Computed values

Y3IrAu2In3 in P-62m, (10-10) surface, 6.6 Å film; SevenNet-0 (machine-learned potential); surface energy 0.8 J/m2
AlNTi in I$\bar{4}$m2, (100) face, 6.2 Å thick layer; PET-MAD-S 1.6 (machine-learned potential); surface energy 1.2 J/m2
CaP$_{2}$SrZn in Cmc2$_{1}$, (100) face, 8.2 Å thick layer; DFT-LDA (remark: doubtful: it includes the strain energy of another functional's geometry); surface energy 1.2 J/m2
NbRh$_{3}$Ti$_{2}$ in P4/mmm, (110) face, 4.1 Å thick layer; r2SCAN+SOC (remark: doubtful: it includes the strain energy of another functional's geometry); surface energy 2.1 J/m2
GaTi$_{3}$ in Pmmn, (100) face, 9.2 Å thick layer; DFT-LDA (remark: doubtful: it includes the strain energy of another functional's geometry); surface energy 2.1 J/m2
CoCu$_{5}$Pt$_{4}$ in P$\bar{1}$, (001) face, 11.3 Å thick layer; EAM (force field); surface energy 2.7 J/m2
Fe3Ni4 in Immm, (001) surface, 8.7 Å film; DFT-LDA (remark: doubtful: it includes the strain energy of another functional's geometry); surface energy 3.4 J/m2
ThAu2In in Fm-3m, (110) surface, 12.5 Å film; WC (remark: doubtful: it includes the strain energy of another functional's geometry); surface energy 1.1 J/m2
LaIrAl2 in Cmcm, (001) surface, 14.6 Å film; optB88-vdW (remark: doubtful: it includes the strain energy of another functional's geometry); surface energy 1.5 J/m2
As$_{3}$Cd$_{2}$KMg$_{2}$ in R$\bar{3}$m, (11$\bar{2}$0) face, 11.0 Å thick layer; r2SCAN meta-GGA; surface energy 0.5 J/m2
ThPtIn in P-62m, (10-10) surface, 13.0 Å film; DFT (PBEsol); surface energy 1.6 J/m2
ordered In$_{0.5}$Ga$_{0.5}$P in Cm, (010) face, 4.0 Å thick layer; HSE06 hybrid DFT; surface energy 0.6 J/m2
PoSe3 in Im-3m, (001) surface, 14.7 Å film; PET-MAD-S 1.6 (machine-learned potential); surface energy 0.1 J/m2
GeMn$_{6}$V$_{5}$ in Cmmm, (010) face, 6.0 Å thick layer; r2SCAN meta-GGA (remark: doubtful); surface energy 2.4 J/m2
AsCuGeS in R3m, (11$\bar{2}$0) face, 9.6 Å thick layer; SevenNet-0 (machine-learned potential); surface energy 0.4 J/m2
Nb$_{3}$W$_{4}$ in R$\bar{3}$m, (0001) face, 12.9 Å thick layer; DFT (PBEsol); surface energy 3.3 J/m2
CuNbSn in Pnma, (010) face, 7.8 Å thick layer; BLYP (remark: doubtful: it includes the strain energy of another functional's geometry); surface energy 1.1 J/m2
cubic CaF$_{6}$Zr, (110) face, 12.0 Å thick layer; r2SCAN+D3(BJ); surface energy 0.6 J/m2
S$_{5}$Sc$_{5}$Si in C2/m, (100) face, 11.0 Å thick layer; r2SCAN meta-GGA; surface energy 1.6 J/m2
CuNbO3 in P-1, (010) surface, 13.5 Å film; HISS (remark: doubtful: it includes the strain energy of another functional's geometry); surface energy 0.6 J/m2
AlPdTiZn in F$\bar{4}$3m, (110) face, 8.7 Å thick layer; DFT (PBEsol); surface energy 1.5 J/m2
B19 PtV, (001) face, 14.2 Å thick layer; r2SCAN meta-GGA; surface energy 2.1 J/m2
AsGa$_{3}$P$_{2}$ in Cc, (010) face, 17.5 Å thick layer; r2SCAN+D4; surface energy 1.0 J/m2
AsHgP in R3m, (11$\bar{2}$0) face, 5.1 Å thick layer; DFT-LDA (remark: doubtful: it includes the strain energy of another functional's geometry); surface energy 0.5 J/m2